Computed values

PET-OMat-S (machine-learned potential) predicts that Bi1 Na1 Se2 (R-3m, #166) has a cell volume per atom of 27.6 A^3/atom.